Computed values

[r²SCAN] BaPu2O4 [No. 227]: magnitude of the spin contribution to the plutonium magnetic moment in the presence of SOC = 4.23 Bohr magnetons, net μ_spin (SOC) = 9.70 μB per formula unit
[r²SCAN] HfTiZn3 [Cmcm]: magnitude of the spin contribution to the titanium magnetic moment in the presence of SOC = 0.46 Bohr magnetons, net μ_spin (SOC) = 0.68 μB per formula unit
[r2SCAN+rVV10] FrReCl6 [No. 15]: magnitude of the spin contribution to the rhenium magnetic moment in the presence of SOC = 1.17 Bohr magnetons, net μ_spin (SOC) = 1.94 μB per formula unit
[r2SCAN+rVV10] PuHCl6 [C2/c]: magnitude of the spin contribution to the plutonium magnetic moment in the presence of SOC = 2.96 Bohr magnetons, net μ_spin (SOC) = 2.85 μB per formula unit